{"compound": "tetragonal BeB₂S₄", "space_group": "I4̄, tetragonal", "method": "r²SCAN", "magnetization M [μB per atom]": 0.0}